[the learned potential PET-MAD, at its own relaxed structure and not DFT's] La2 O6 Pd1 Si1 [P-1]: volume V after geometry optimisation with a machine-learned force field = 15.46 Å³/atom, ML-potential energy of formation for structures optimised with the same potential = -2.893 eV/atom, ΔE_MLIP vs. competing phases (all phases MLIP-relaxed) = 114 meV/atom
[r2SCAN+U+rVV10] Hg2MnF6 [P-1]: maximum local moment m_max = 2.51 μB, saturation magnetisation μ_0M_s = 0.00 T, ferromagnetic stabilization energy relative to the lowest competing magnetic order = -1 meV per magnetic atom
[r2SCAN+U+rVV10] mullite-type PbAlO(BO3): calculated Eg (direct) = 3.35 eV
[r2SCAN meta-GGA] MnCo2B [Immm]: E_f = 0.00 eV/atom
[r2SCAN meta-GGA] Al2 Mn1 Sc1 Si2 [P63/mmc], (10-10) surface plane: surface energy = 1.66 J m⁻²
[r2SCAN+rVV10] H7 Lu1 Mg1 Ti1 [R-3m]: maximum local moment m_max = 0.65 μB, saturation magnetisation μ_0M_s = 0.00 T, spin polarization ratio at the Fermi energy (absolute value) = 0.00 %, ferromagnetic stabilization energy relative to the lowest competing magnetic order = -28.5 meV per magnetic atom
[r2SCAN+rVV10] Ir1 Nb1 O7 Ta1 [R3m]: density ρ = 6.88 g/cc, energy relative to competing phases = 329 meV/atom, cohesive energy of the solid = 6.35 eV/atom, DOS at EF = 0.31 per eV per atom
[r2SCAN+rVV10] Al2 As4 W1 [Cm]: total magnetic moment per atom = 0.00 Bohr magnetons per atom
[HSE06 hybrid DFT] Be1 Li1 Na1 S2 [P3m1]: calculated VBM–CBM gap = 4.23 eV
[r2SCAN meta-GGA] CaC2-type BaC2, (110) surface plane: surface energy = 0.34 J m⁻²
[r2SCAN meta-GGA] Mn2Pd [Cmmm]: calculated VBM–CBM gap = 0.00 eV
[r2SCAN+rVV10] Bi3InTe6 [C2/m]: total magnetic moment per atom = 0.00 Bohr magnetons per atom
[r2SCAN meta-GGA] In1 Sb4 Sc1 Sr3 [C2/m]: calculated Eg (direct) = 0.40 eV
[r2SCAN meta-GGA] Co3 N4 Ti2 Y1 [P21/m]: calculated VBM–CBM gap = 0.00 eV
[r2SCAN+rVV10] Ti2AsF [P4mm]: total magnetic moment per atom = 0.10 Bohr magnetons per atom
[r2SCAN+rVV10] MgWMo2Se6 [Imm2]: calculated VBM–CBM gap = 0.10 eV
[r2SCAN meta-GGA] cubic perovskite BaCrO3 [Pm-3m]: E_f = -2.58 eV/atom
[r2SCAN meta-GGA] Ba1 Hf1 Te2 [Cmcm]: E_f = -1.38 eV/atom
[r2SCAN meta-GGA] MnP-type FeP [Pnma]: total magnetic moment per atom = 0.00 Bohr magnetons per atom
[r2SCAN meta-GGA] Se5 Sr2 Y2 [P21/m]: density ρ = 4.81 g/cc, energy relative to competing phases = 26 meV/atom, cohesive energy of the solid = 4.99 eV/atom
[DFT (PBEsol)] Co2 Hf3 Pd13 Sn2 [C2/m]: density ρ = 12.43 g/cc, energy relative to competing phases = 113 meV/atom, DOS at EF = 0.53 per eV per atom
[r2SCAN+U, by a search for non-collinear orders] NiOs2O6 [P42/mnm]: total magnetic moment allowing for noncollinear order = 1.35 μB per formula unit
[r2SCAN meta-GGA] Ta2PtSn3 [P-3m1]: E_f = -0.19 eV/atom
[r2SCAN meta-GGA] A15 Nb3Si, (310) surface plane: work function = 3.95 eV
[r2SCAN+rVV10] La1 P2 V1 [Pnma]: volume = 20.2 Å³/atom
[r2SCAN meta-GGA] Mn1 Ru2 Ti1 [Fm-3m]: shear modulus μ = 105 GPa, E-modulus = 271 GPa
[r2SCAN+U] Mn1 O5 Sr3 [P21/m]: maximum local moment m_max = 2.59 μB, saturation magnetisation μ_0M_s = 0.00 T, ferromagnetic stabilization energy relative to the lowest competing magnetic order = -16 meV per magnetic atom
[r2SCAN meta-GGA] Co1 Cr4 Li1 S8 [F-43m]: E_f = -1.01 eV/atom
[a learned potential, on a structure that the potential relaxed and DFT didn't] La2PtSe [Cmcm]: volume of the MLFF-optimized structure without DFT optimization = 26.39 Å³/atom, E_f (MLIP energy and geometry, not DFT-relaxed) = -1.629 eV/atom, energy relative to competing phases from a machine-learning potential, on a geometry optimized with the potential but not with DFT = 48 meV/atom
[r2SCAN+rVV10] Cu3 Sb4 Ti3 [P63/mmc]: E_f = -0.21 eV/atom
[r2SCAN meta-GGA] N1 Ni1 Ti5 [C2/m] (remark: the magnetic order is undecided): total magnetic moment per atom = 0.12 Bohr magnetons per atom
[r2SCAN meta-GGA] Ir1 O4 Y1 [Pc]: calculated VBM–CBM gap = 0.22 eV